Computed values

According to HSE06@PBE, F3Lu(10-10) in #164 (t_film = 6.7 Å) has a theoretical direct band gap of 9.708 eV. At the LDA level, zincblende NNb shows an electronic density of states near the Fermi level (within about 0.2 eV) of 0.685 states/eV per atom and a mean Fermi velocity ⟨vF⟩ of 3.791 10⁵ m/s. At the PET-OMAD-S (machine-learned potential) level, a neutral vacant nitrogen site (Va_N) (next to 2 Ta and 4 Ti) in N5Nb2Ta2Ti in #139 (relative to the pure elements, supercell of 50 atoms) shows an E_form of 2.6 eV. At the PBE level, the (0001) surface of NbMo2 in P-3m1 (8.4 Å film) shows an electronic density of states near the Fermi level (within about 0.2 eV) of 0.988 states/eV per atom. At the vdW-DF-cx level, a neutral vacant phosphorus site (Va_P) (next to 2 Mo and 4 Ta) in MoP3TaW in #38 (relative to the pure elements, supercell of 30 atoms) (remark: doubtful: it includes the strain energy of another functional's geometry) shows an E_form of 3.5 eV. According to LDA, the (001) surface of orthorhombic NiGe in Pnma (8.6 Å film) has an electronic density of states near the Fermi level (within about 0.2 eV) of 0.492 states/eV per atom. According to PBEsol, GeN2OSi in #4 (remark: doubtful: it includes the strain energy of another functional's geometry) has a formation enthalpy of -1.1 eV atom⁻¹. At the revPBE level, α-quartz GeO2 in #154 shows a theoretical energy gap of 3.4 eV. As measured, GeO2 (P3221) has a band gap of 6.6 eV (hexagonal, quartz type).